formula, symmetry, case, theory, charge-state transition level (+1/0) referenced to the VBM [eV], charge-state transition level (+1/0) under the CBM [eV], charge-state transition level (0/-1) referenced to the VBM [eV], charge-state transition level (0/-1) under the CBM [eV]
Al2Se3, Cc, "Mn on Al's site, site 4a at 0 0.07 0", r²SCAN with HSE06 band edges, 0.18, 2.71, 0.63, 2.26